Calculated properties

With r2SCAN meta-GGA, we obtain for Y2BeSi2 (space group Pmm2) a net spin moment of 0.0 Bohr magnetons per atom.

With r2SCAN meta-GGA, we obtain for LaMgNiN$_{3}$ (space group P4/nmm) a cell volume per atom of 13 A^3/atom.

With r2SCAN meta-GGA, we obtain for Ti$_{3}$W$_{5}$Ir$_{2}$ (space group P4/mmm) an E$_{form}$ of -0.4 eV atom⁻¹.

With r2SCAN meta-GGA, we obtain for NbSiO$_{4}$ (space group C2) a ρ$_{calc}$ of 4.16 g/cm^3, a signed distance to the hull of all other phases (positive above) of 39 meV atom⁻¹ and an atomization energy per atom of 6.61 eV atom⁻¹.

Calculations on the (100) surface of pyrite-type MgTe2 (space group Pa-3) with r2SCAN meta-GGA yield a γ$_{surf}$ of 0.3 J m-2.

Calculations on MgFeAg$_{2}$ (space group Fm$\bar{3}$m) with r2SCAN meta-GGA yield a highest magnetic moment on any atom of 3.19 μB, a μ$_{0M}$ of 0.00 T, an absolute value of the spin polarization at E$_{F}$ of 0.00 % and a ferromagnetic stabilization energy relative to the lowest competing magnetic order of -14 meV per magnetic atom.

Calculations on the (103) surface of Cu3CdAs4 (space group I-42m) with r2SCAN+rVV10 (remark: perhaps lowered by a distortion) yield a γ$_{surf}$ of 0.2 J m-2.

With r2SCAN+U, we obtain for La$_{5}$Cr$_{5}$O$_{14}$ (space group C2) a highest magnetic moment on any atom of 2.63 μB, a μ$_{0M}$ of 0.00 T and a ferromagnetic stabilization energy relative to the lowest competing magnetic order of -133 meV per magnetic atom.